Simulation summary

With rev-vdW-DF2, we obtain for the surface reaction HCOOH_ads → CHOH_ads + O_ads on Mo(110) with 1.8 × 10¹⁴ cm⁻² of preadsorbed CH2CHCHCH2 (in-plane cell area 1.12 nm²) (remark: this method missed its lab check on clean surfaces' barriers; the layer has a lower arrangement that the search missed; the barrier may be too high, as the path starts above the reactants' lowest state) an activation barrier relative to the adsorbed reactant of 0.43 eV, a reverse activation energy relative to the separately adsorbed products of 1.66 eV and a change in transition-state energy from the clean surface, with both energies relative to the gas of 0.12 eV.

Calculations on the splitting of an adsorbed CHCCHC molecule into 2 CHC adspecies on Rh(100) with optB88-vdW//rev-vdW-DF2 (remark: the same calculation in rev-vdW-DF2 missed its lab check) yield an activation barrier relative to the adsorbed reactant of 0.99 eV.

Calculations on *Al(CH3)2Cl2 → *Al(CH3)Cl2 + *CH3 on the Al-terminated (10-11) facet of Ni2Al3 with optB88-vdW//rev-vdW-DF2 (remark: the same calculation in rev-vdW-DF2 missed its lab check) yield an activation barrier relative to the adsorbed reactant of 0.44 eV.

With rev-vdW-DF2, we obtain for the reaction SiCl4* → SiCl3* + Cl* on Si-terminated IrSi(011) (axes b < a < c) precovered with 2.5 CH2CHCH2 per nm² (in-plane cell area 1.57 nm²) (remark: this method missed its lab check on clean surfaces' barriers; the barrier may be too high, as the path starts above the reactants' lowest state) an activation barrier relative to the adsorbed reactant of 1.30 eV, an E_TS relative to the gas-phase reactant of 0.91 eV and a change in transition-state energy from the clean surface, with both energies relative to the gas of 0.55 eV.

With r2SCAN+rVV10//rev-vdW-DF2, we obtain for the SiH2Cl–H bond-breaking step SiH3Cl* → SiH2Cl* + H* on Si-terminated TaSi2(10-12) with 3.9 N(CH3)2 nm⁻² preadsorbed (in-plane cell area 1.53 nm²) (remark: the same calculation in rev-vdW-DF2 missed its lab check on clean surfaces' barriers; a pose with a barely broken bond is lower; an adsorbed state may be short-lived; the saddle has no imaginary mode on a rigid slab; the layer rearranges into a higher form than its reference, and a lower one may exist) an activation barrier relative to the adsorbed reactant of 0.19 eV.

Calculations on the reaction Co(acac)2* → Co(acac)* + acac* on Co/Si-terminated CoSi(100) precovered with 14.1 Si per nm² (1.56 nm² cell, acac: acetylacetonate) with optB88-vdW//rev-vdW-DF2 (remark: the same calculation in rev-vdW-DF2 missed its lab check on clean surfaces' barriers; the surface itself rearranges; an adsorbed state may be short-lived; DFT didn't follow the whole path) yield an activation barrier relative to the adsorbed reactant of 0.75 eV.

With rev-vdW-DF2, we obtain for the reaction AlH3(N(CH3)3)* → AlH3* + N(CH3)3* on Al-terminated RuAl(100) precovered with 1.9 chd per nm² (1.61 nm² cell, chd: 1,3-cyclohexadiene) (remark: this method missed its lab check on clean surfaces' barriers; only an estimate, as no saddle converged) an activation barrier relative to the adsorbed reactant of 0.99 eV and an E_TS relative to the gas-phase reactant of -1.31 eV.

Calculations on the reaction Al(N(CH3)2)(MeCp)* → Al(MeCp)* + N(CH3)2* on Al-terminated D023-ZrAl3(110) with rev-vdW-DF2 (remark: this method missed its lab check) yield an activation barrier relative to the adsorbed reactant of 0.80 eV.

With RPBE//rev-vdW-DF2, we obtain for the dissociation of adsorbed SiH2Cl2 into adsorbed SiH2Cl and Cl on W-covered, Si-terminated tetragonal WSi2(112) (18.5 W nm⁻²) (in-plane cell area 1.24 nm²) (remark: the surface itself rearranges; an adsorbed state may be short-lived; it may split as it lands; the layer is metastable; only an estimate, as no saddle converged; further bonds break past the saddle) an activation barrier relative to the adsorbed reactant of 0.06 eV.

Calculations on the reaction SiH3CH3* → SiH2CH3* + H* on Si-terminated MnP-type RhSi(011) (axes b < a < c) precovered with 8.8 CH3 per nm² (1.58 nm² cell) with optB88-vdW//rev-vdW-DF2 (remark: the same calculation in rev-vdW-DF2 missed its lab check on clean surfaces' barriers; the layer rearranges into a lower form than its reference; the layer has a lower arrangement that the search missed; the barrier may be too high, as the path starts above the reactants' lowest state; counts from the reactant's rearranged layer; the top may be too high, as its layer is in a higher form than the reactant's; the search may have missed a lower arrangement of the layer) yield an activation barrier relative to the adsorbed reactant of 1.36 eV.

Calculations on the reaction SiI3OCH(CH2N(CH3)2)(CH3)* → dmap* + SiI3* on Ni/Si-terminated NiSi(010) (axes b < a < c) (dmap: 1-dimethylamino-2-propoxide) with rev-vdW-DF2 (remark: this method missed its lab check; the surface itself rearranges; the path may rise further; it probably has a faster way to split; only an estimate, as no saddle converged) yield an activation barrier relative to the adsorbed reactant of 0.18 eV.

With r2SCAN+rVV10//rev-vdW-DF2, we obtain for the reaction Ir(C2H4)2(acac)* → Ir(C2H4)(acac)* + C2H4* on Ir(211) precovered with 7.7 CO per nm² (1.82 nm² cell, acac: acetylacetonate) (remark: the same calculation in rev-vdW-DF2 missed its lab check on clean surfaces' barriers; DFT didn't follow the whole path) an activation barrier relative to the adsorbed reactant of 1.19 eV and an E_TS relative to the gas-phase reactant of -0.33 eV.